dissociation step Mo(C₆H₆)(NH₃)(ad) → Mo(NH₃)(ad) + C₆H₆(ad) on β-Mo₂N(001) with mixed Mo/N termination
functional: harmonic transition-state theory on RPBE//rev-vdW-DF2
remark: close to its periodic image, so may depend on the cell's size
decadic logarithm of the forward rate coefficient in s⁻¹ at 200 °C: 7.0
decadic logarithm of the forward rate coefficient in s⁻¹ at 300 °C: 8.2
decadic logarithm of the forward rate coefficient in s⁻¹ at 400 °C: 9.0

surface reaction SiH₂CH₃* → SiHCH₃* + H* on the Si-terminated MnP-type RhSi(011) surface (axes b < a < c)
functional: harmonic transition-state theory on RPBE//rev-vdW-DF2
decadic logarithm of the forward rate coefficient in s⁻¹ at 200 °C: 11.2
decadic logarithm of the forward rate coefficient in s⁻¹ at 300 °C: 11.6
decadic logarithm of the forward rate coefficient in s⁻¹ at 400 °C: 11.8
log₁₀(k_−1/s⁻¹), reverse step, per site with θ = 1 for each reacting adsorbate, T = 300 °C: 10.4

the reaction WO(CH3)Cl3* → WOCl3* + CH3* on W(110)
functional: harmonic transition-state theory on optB88-vdW//rev-vdW-DF2
remark: the same calculation in rev-vdW-DF2 missed its lab check on barriers; no saddle, as the path falls straight to the products; further bonds break past the saddle
decadic logarithm of the forward rate coefficient in s⁻¹ at 200 °C: 11.4
decadic logarithm of the forward rate coefficient in s⁻¹ at 300 °C: 11.7
decadic logarithm of the forward rate coefficient in s⁻¹ at 400 °C: 12.0
log₁₀(k_−1/s⁻¹), reverse step, per site with θ = 1 for each reacting adsorbate, T = 300 °C: 1.7

dissociation of adsorbed C₂H₅ into adsorbed CH₃CH and H on Ru(0001)
functional: harmonic transition-state theory on r2SCAN+rVV10//rev-vdW-DF2
remark: the same calculation in rev-vdW-DF2 missed its lab check on barriers
decadic logarithm of the forward rate coefficient in s⁻¹ at 200 °C: 11.7
decadic logarithm of the forward rate coefficient in s⁻¹ at 300 °C: 11.9
decadic logarithm of the forward rate coefficient in s⁻¹ at 400 °C: 12.1
log₁₀(k_−1/s⁻¹), reverse step, per site with θ = 1 for each reacting adsorbate, T = 300 °C: 6.4

the reaction Pt(PF3)* → Pt* + PF3* on Si-terminated PtSi(011) (axes b < a < c)
functional: harmonic transition-state theory on rev-vdW-DF2
remark: this method missed its lab check on barriers
decadic logarithm of the forward rate coefficient in s⁻¹ at 200 °C: -2.6
decadic logarithm of the forward rate coefficient in s⁻¹ at 300 °C: 0.3
decadic logarithm of the forward rate coefficient in s⁻¹ at 400 °C: 2.3
log₁₀(k_−1/s⁻¹), reverse step, per site with θ = 1 for each reacting adsorbate, T = 300 °C: 12.9

SiHI* dissociation to SiH* + I* over the Ru/Si-terminated CsCl-type RuSi(110) slab
functional: harmonic transition-state theory on RPBE//rev-vdW-DF2
remark: the saddle is mainly another motion than the bond's breaking
decadic logarithm of the forward rate coefficient in s⁻¹ at 200 °C: 11.0
decadic logarithm of the forward rate coefficient in s⁻¹ at 300 °C: 11.2
decadic logarithm of the forward rate coefficient in s⁻¹ at 400 °C: 11.3
log₁₀(k_−1/s⁻¹), reverse step, per site with θ = 1 for each reacting adsorbate, T = 300 °C: 10.7

the reaction CH3CNCH2* → CH2CNCH2* + H* on Ni/Si-terminated NiSi(111)
functional: harmonic transition-state theory on optB88-vdW//rev-vdW-DF2
remark: the same calculation in rev-vdW-DF2 missed its lab check on barriers
decadic logarithm of the forward rate coefficient in s⁻¹ at 200 °C: 1.3
decadic logarithm of the forward rate coefficient in s⁻¹ at 300 °C: 3.3
decadic logarithm of the forward rate coefficient in s⁻¹ at 400 °C: 4.7

*C₂H₅ → *C₂H₄ + *H on the Si/Ti-terminated Ti₅Si₃(0001) facet
functional: harmonic transition-state theory on optB88-vdW//rev-vdW-DF2
remark: the same calculation in rev-vdW-DF2 missed its lab check on barriers; the program warned about an electronic state; the barrier may be too low, as DFT didn't follow the whole path
decadic logarithm of the forward rate coefficient in s⁻¹ at 200 °C: 5.0
decadic logarithm of the forward rate coefficient in s⁻¹ at 300 °C: 6.3
decadic logarithm of the forward rate coefficient in s⁻¹ at 400 °C: 7.3
log₁₀(k_−1/s⁻¹), reverse step, per site with θ = 1 for each reacting adsorbate, T = 300 °C: -0.6

surface decomposition of CH₃N* to CH₂N* + H* on the Al termination of θ-CuAl₂(001)
functional: harmonic transition-state theory on r2SCAN+rVV10//rev-vdW-DF2
remark: the same calculation in rev-vdW-DF2 missed its lab check on barriers
decadic logarithm of the forward rate coefficient in s⁻¹ at 200 °C: -1.0
decadic logarithm of the forward rate coefficient in s⁻¹ at 300 °C: 1.4
decadic logarithm of the forward rate coefficient in s⁻¹ at 400 °C: 3.1
log₁₀(k_−1/s⁻¹), reverse step, per site with θ = 1 for each reacting adsorbate, T = 300 °C: 8.3

CH₂NH₂* → CH₂NH* + H* on C49 TiSi₂(021) (Si-terminated, a < c < b setting)
functional: harmonic transition-state theory on rev-vdW-DF2
remark: this method missed its lab check on barriers; the surface itself rearranges
decadic logarithm of the forward rate coefficient in s⁻¹ at 200 °C: 2.1
decadic logarithm of the forward rate coefficient in s⁻¹ at 300 °C: 4.0
decadic logarithm of the forward rate coefficient in s⁻¹ at 400 °C: 5.3
log₁₀(k_−1/s⁻¹), reverse step, per site with θ = 1 for each reacting adsorbate, T = 300 °C: 3.6

dissociation of adsorbed CH₃C(N)NC(CH₂)CH₂O into adsorbed CH₃C(N)NC(CH₂)CHO and H on Cu(111)
functional: harmonic transition-state theory on rev-vdW-DF2
remark: this method missed its lab check on barriers
decadic logarithm of the forward rate coefficient in s⁻¹ at 200 °C: 5.7
decadic logarithm of the forward rate coefficient in s⁻¹ at 300 °C: 7.1
decadic logarithm of the forward rate coefficient in s⁻¹ at 400 °C: 8.0
log₁₀(k_−1/s⁻¹), reverse step, per site with θ = 1 for each reacting adsorbate, T = 300 °C: 9.2

dissociation of adsorbed HCOOH into adsorbed HCOO and H on CH₃C-precovered Rh(111) (4.0 CH₃C per nm²), 1.01 nm² cell
functional: harmonic transition-state theory on r2SCAN+rVV10//rev-vdW-DF2
remark: the same calculation in rev-vdW-DF2 missed its lab check on clean surfaces' barriers; the slab's lower magnetic state isn't used
decadic logarithm of the forward rate coefficient in s⁻¹ at 200 °C: 12.0
decadic logarithm of the forward rate coefficient in s⁻¹ at 300 °C: 12.2
decadic logarithm of the forward rate coefficient in s⁻¹ at 400 °C: 12.3
log₁₀(k_−1/s⁻¹), reverse step, per site with θ = 1 for each reacting adsorbate, T = 300 °C: 5.0

*CH₃NH₂ → *CH₂NH₂ + *H on Al₃Ti(110) (Al-terminated)
functional: harmonic transition-state theory on RPBE//rev-vdW-DF2
decadic logarithm of the forward rate coefficient in s⁻¹ at 200 °C: -5.2
decadic logarithm of the forward rate coefficient in s⁻¹ at 300 °C: -2.1
decadic logarithm of the forward rate coefficient in s⁻¹ at 400 °C: 0.1
log10 of the reactive sticking probability at 300 °C: -14.2

ring-opening of surface-bound cyclo[CCHCHCHCH] into CHCHCHCHC* on the aluminum/rhodium-terminated (110) facet of RhAl
functional: harmonic transition-state theory on optB88-vdW//rev-vdW-DF2
remark: the same calculation in rev-vdW-DF2 missed its lab check on barriers; the saddle has no imaginary mode on a rigid slab
decadic logarithm of the forward rate coefficient in s⁻¹ at 200 °C: 1.1
decadic logarithm of the forward rate coefficient in s⁻¹ at 300 °C: 3.2
decadic logarithm of the forward rate coefficient in s⁻¹ at 400 °C: 4.7
decadic logarithm of the backward rate coefficient in s⁻¹ at 300 °C: 7.8

reaction Ni(CH2CHCH2)(Cp)* + H* → Ni(CH2CHCH2)* + CpH* on Si-terminated NiSi2(111)
functional: harmonic transition-state theory on r2SCAN+rVV10//rev-vdW-DF2
remark: the same calculation in rev-vdW-DF2 missed its lab check on barriers; the path may rise further; only an estimate, as no saddle converged
log₁₀(k_1/s⁻¹), forward step, per site with θ = 1 for each adsorbed reactant, T = 200 °C: 2.0
log₁₀(k_1/s⁻¹), forward step, per site with θ = 1 for each adsorbed reactant, T = 300 °C: 4.0
log₁₀(k_1/s⁻¹), forward step, per site with θ = 1 for each adsorbed reactant, T = 400 °C: 5.5
log₁₀(k_−1/s⁻¹), reverse step, per site with θ = 1 for each reacting adsorbate, T = 300 °C: -8.1

the reaction CCN* → C2* + N* on Al/Ni-terminated NiAl(110)
functional: harmonic transition-state theory on rev-vdW-DF2
remark: this method missed its lab check on barriers
decadic logarithm of the forward rate coefficient in s⁻¹ at 200 °C: -7.5
decadic logarithm of the forward rate coefficient in s⁻¹ at 300 °C: -4.2
decadic logarithm of the forward rate coefficient in s⁻¹ at 400 °C: -1.8
log₁₀(k_−1/s⁻¹), reverse step, per site with θ = 1 for each reacting adsorbate, T = 300 °C: -5.8

dissociation of Mo(N(CH₃)₂)2* into Mo(N(CH₃)₂)* and N(CH₃)₂* on Mo(111)
functional: harmonic transition-state theory on optB88-vdW//rev-vdW-DF2
remark: the same calculation in rev-vdW-DF2 missed its lab check on barriers
decadic logarithm of the forward rate coefficient in s⁻¹ at 200 °C: 8.9
decadic logarithm of the forward rate coefficient in s⁻¹ at 300 °C: 9.7
decadic logarithm of the forward rate coefficient in s⁻¹ at 400 °C: 10.3
log₁₀(k_−1/s⁻¹), reverse step, per site with θ = 1 for each reacting adsorbate, T = 300 °C: 10.0

*Ti(NH)F₃ → *Ti(NH)F₂ + *F on the N/Ti-terminated TiN(100) facet
functional: harmonic transition-state theory on optB88-vdW//rev-vdW-DF2
remark: the same calculation in rev-vdW-DF2 missed its lab check on barriers
decadic logarithm of the forward rate coefficient in s⁻¹ at 200 °C: -3.4
decadic logarithm of the forward rate coefficient in s⁻¹ at 300 °C: -0.4
decadic logarithm of the forward rate coefficient in s⁻¹ at 400 °C: 1.7
log₁₀(k_−1/s⁻¹), reverse step, per site with θ = 1 for each reacting adsorbate, T = 300 °C: 5.6

the reaction cyclo[CCCH2CH2CCCH2CH]* → CCH2CH2CCCH2CHC* on Ir(111)
functional: harmonic transition-state theory on optB88-vdW//rev-vdW-DF2
remark: the same calculation in rev-vdW-DF2 missed its lab check on barriers
decadic logarithm of the forward rate coefficient in s⁻¹ at 200 °C: 2.3
decadic logarithm of the forward rate coefficient in s⁻¹ at 300 °C: 4.3
decadic logarithm of the forward rate coefficient in s⁻¹ at 400 °C: 5.6
decadic logarithm of the backward rate coefficient in s⁻¹ at 300 °C: -3.1

Ti(CH₃)(ads) → Ti(CH₂)(ads) + H(ads) on Al-terminated γ-TiAl(110)
functional: harmonic transition-state theory on rev-vdW-DF2
remark: this method missed its lab check on barriers; the barrier may be too low, as DFT didn't follow the whole path
decadic logarithm of the forward rate coefficient in s⁻¹ at 200 °C: 5.6
decadic logarithm of the forward rate coefficient in s⁻¹ at 300 °C: 6.8
decadic logarithm of the forward rate coefficient in s⁻¹ at 400 °C: 7.7
log₁₀(k_−1/s⁻¹), reverse step, per site with θ = 1 for each reacting adsorbate, T = 300 °C: 4.1

the reaction PH2* → PH* + H* on Si-terminated IrSi(011) (axes b < a < c)
functional: harmonic transition-state theory on r2SCAN+rVV10//rev-vdW-DF2
remark: the same calculation in rev-vdW-DF2 missed its lab check on barriers
decadic logarithm of the forward rate coefficient in s⁻¹ at 200 °C: 7.3
decadic logarithm of the forward rate coefficient in s⁻¹ at 300 °C: 8.4
decadic logarithm of the forward rate coefficient in s⁻¹ at 400 °C: 9.1
log₁₀(k_−1/s⁻¹), reverse step, per site with θ = 1 for each reacting adsorbate, T = 300 °C: 5.8

reaction Al(Me-amd)(CH3)* → Al(Me-amd)* + CH3* on Ni(111), Me-amd: N,N'-dimethylacetamidinate
functional: harmonic transition-state theory on RPBE//rev-vdW-DF2
decadic logarithm of the forward rate coefficient in s⁻¹ at 200 °C: 13.0
decadic logarithm of the forward rate coefficient in s⁻¹ at 300 °C: 13.1
decadic logarithm of the forward rate coefficient in s⁻¹ at 400 °C: 13.1
log₁₀(k_−1/s⁻¹), reverse step, per site with θ = 1 for each reacting adsorbate, T = 300 °C: 4.0

reaction Hf(N(CH3)2)3N* → Hf(N(CH3)2)3* + N* on Hf/N-terminated HfN(100)
functional: harmonic transition-state theory on optB88-vdW//rev-vdW-DF2
remark: the same calculation in rev-vdW-DF2 missed its lab check on barriers; the program warned about an electronic state
decadic logarithm of the forward rate coefficient in s⁻¹ at 200 °C: -18.6
decadic logarithm of the forward rate coefficient in s⁻¹ at 300 °C: -13.2
decadic logarithm of the forward rate coefficient in s⁻¹ at 400 °C: -9.4
log₁₀(k_−1/s⁻¹), reverse step, per site with θ = 1 for each reacting adsorbate, T = 300 °C: 9.4

the reaction Sc(CH3)Br2* + H* → ScBr2* + CH4* on Al/Sc-terminated Al3Sc(111)
functional: harmonic transition-state theory on rev-vdW-DF2
remark: this method missed its lab check on barriers; the saddle is only one stage's, and another may be higher; DFT didn't follow the whole path
log₁₀(k_1/s⁻¹), forward step, per site with θ = 1 for each adsorbed reactant, T = 200 °C: 4.6
log₁₀(k_1/s⁻¹), forward step, per site with θ = 1 for each adsorbed reactant, T = 300 °C: 6.1
log₁₀(k_1/s⁻¹), forward step, per site with θ = 1 for each adsorbed reactant, T = 400 °C: 7.2
log₁₀(k_−1/s⁻¹), reverse step, per site with θ = 1 for each reacting adsorbate, T = 300 °C: 6.1

decomposition of adsorbed SiCl₃N(C(CH₃)(NCH₃))(CH₃) to adsorbed N,N'-dimethylacetamidinate and adsorbed SiCl₃ over Si-terminated CoSi₂(111), Me-amd: N,N'-dimethylacetamidinate
functional: harmonic transition-state theory on optB88-vdW//rev-vdW-DF2
remark: the same calculation in rev-vdW-DF2 missed its lab check on barriers; a lower, chelated state may have been missed; only an estimate, as no saddle converged
decadic logarithm of the forward rate coefficient in s⁻¹ at 200 °C: 6.6
decadic logarithm of the forward rate coefficient in s⁻¹ at 300 °C: 8.1
decadic logarithm of the forward rate coefficient in s⁻¹ at 400 °C: 9.2

reaction TaBr* + H* → Ta* + HBr* on N-terminated ε-TaN(10-11)
functional: harmonic transition-state theory on r2SCAN+rVV10//rev-vdW-DF2
remark: the same calculation in rev-vdW-DF2 missed its lab check on barriers; a much lower path may exist; no saddle, and the path may rise further
log₁₀(k_1/s⁻¹), forward step, per site with θ = 1 for each adsorbed reactant, T = 200 °C: -33.0
log₁₀(k_1/s⁻¹), forward step, per site with θ = 1 for each adsorbed reactant, T = 300 °C: -24.7
log₁₀(k_1/s⁻¹), forward step, per site with θ = 1 for each adsorbed reactant, T = 400 °C: -18.8
log₁₀(k_−1/s⁻¹), reverse step, per site with θ = 1 for each reacting adsorbate, T = 300 °C: 4.3

the reaction CH3CH2CH3* → CH3CHCH3* + H* on Si-terminated tetragonal WSi2(112)
functional: harmonic transition-state theory on rev-vdW-DF2
remark: this method missed its lab check on barriers
decadic logarithm of the forward rate coefficient in s⁻¹ at 200 °C: -1.2
decadic logarithm of the forward rate coefficient in s⁻¹ at 300 °C: 1.0
decadic logarithm of the forward rate coefficient in s⁻¹ at 400 °C: 2.6
log₁₀(k_−1/s⁻¹), reverse step, per site with θ = 1 for each reacting adsorbate, T = 300 °C: -6.0
log10 of the reactive sticking probability at 300 °C: -11.4

reaction Ni(EtCp)2* + H* → Ni(EtCp)* + EtCpH* on Ni-terminated δ-Ni2Si(100) (axes b < a < c), EtCpH: 1-ethylcyclopentadiene
functional: harmonic transition-state theory on RPBE//rev-vdW-DF2
remark: the path may rise further; only an estimate, as no saddle converged
log₁₀(k_1/s⁻¹), forward step, per site with θ = 1 for each adsorbed reactant, T = 200 °C: -0.3
log₁₀(k_1/s⁻¹), forward step, per site with θ = 1 for each adsorbed reactant, T = 300 °C: 1.9
log₁₀(k_1/s⁻¹), forward step, per site with θ = 1 for each adsorbed reactant, T = 400 °C: 3.5
log₁₀(k_−1/s⁻¹), reverse step, per site with θ = 1 for each reacting adsorbate, T = 300 °C: -13.4

*Al(CH₃)₂ClF → *Al(CH₃)₂F + *Cl on the Al/Ir-terminated IrAl(110) facet
functional: harmonic transition-state theory on RPBE//rev-vdW-DF2
remark: only an estimate, as no saddle converged
decadic logarithm of the forward rate coefficient in s⁻¹ at 200 °C: 6.7
decadic logarithm of the forward rate coefficient in s⁻¹ at 300 °C: 7.8
decadic logarithm of the forward rate coefficient in s⁻¹ at 400 °C: 8.5
log₁₀(k_−1/s⁻¹), reverse step, per site with θ = 1 for each reacting adsorbate, T = 300 °C: 3.1

dissociation of adsorbed HF into adsorbed F and H on Si-terminated Mo₅Si₃(110)
functional: harmonic transition-state theory on optB88-vdW//rev-vdW-DF2
remark: the same calculation in rev-vdW-DF2 missed its lab check on barriers
decadic logarithm of the forward rate coefficient in s⁻¹ at 200 °C: 9.4
decadic logarithm of the forward rate coefficient in s⁻¹ at 300 °C: 9.7
decadic logarithm of the forward rate coefficient in s⁻¹ at 400 °C: 10.0
log₁₀(k_−1/s⁻¹), reverse step, per site with θ = 1 for each reacting adsorbate, T = 300 °C: -2.2
log10 of the reactive sticking probability at 300 °C: -2.2

the reaction SiH4* → SiH3* + H* on Si-terminated hexagonal MoSi2(10-11)
functional: harmonic transition-state theory on r2SCAN+rVV10//rev-vdW-DF2
remark: the same calculation in rev-vdW-DF2 missed its lab check on barriers; the saddle is mainly another motion than the bond's breaking
decadic logarithm of the forward rate coefficient in s⁻¹ at 200 °C: 8.9
decadic logarithm of the forward rate coefficient in s⁻¹ at 300 °C: 9.4
decadic logarithm of the forward rate coefficient in s⁻¹ at 400 °C: 9.7
log₁₀(k_−1/s⁻¹), reverse step, per site with θ = 1 for each reacting adsorbate, T = 300 °C: 0.4
log10 of the reactive sticking probability at 300 °C: -2.3